First-principles data

Crystal, Space group, System, Theory, Remark, Phonon cutoff energy [meV]
N3 Sc2 Zr2, No. 12, -, r2SCAN meta-GGA, -, 69
MgPt3, Pm-3m, -, PBEsol with spin–orbit coupling, -, 36
Al2 Ba1 Sn2 Sr2, No. 71, -, r2SCAN meta-GGA, -, 45
B1 Nb1 Ni1, No. 63, -, r2SCAN meta-GGA, -, 100
Co1 Nd1 Si2, No. 63, -, r2SCAN meta-GGA, -, 49
Ca1 In1 Pd1, No. 62, -, r2SCAN meta-GGA, -, 24
NaAu2, Fd-3m, -, r2SCAN meta-GGA, -, 25
Ca2Pt3CuSi4, P-4m2, -, r2SCAN meta-GGA, -, 44
1H-CaAlSi, P-6m2, -, r2SCAN meta-GGA, -, 57
rhombohedral LiNbO₃, No. 161, hole-type charge carriers, PBEsol on HSE06 bands with spin–orbit coupling, "The power factor isn't converged with the carriers' mesh of wavevectors; At their thermal speed the carriers would travel less than 0.5 nm between collisions, so transport in bands, which the calculation assumes, doesn't hold", 110
Nd1 Zn5, No. 191, -, r2SCAN meta-GGA, -, 31
Mo₂GaC MAX phase, -, -, r2SCAN meta-GGA, -, 80
Ge1 Pt2, No. 139, -, r2SCAN meta-GGA, -, 32
Ag1 Mg2 Sr1, No. 63, -, r2SCAN meta-GGA, -, 27
cubic TiAl₃, -, -, r2SCAN meta-GGA, -, 46
HfTa3C4, Pm-3m, -, PBEsol with spin–orbit coupling, -, 91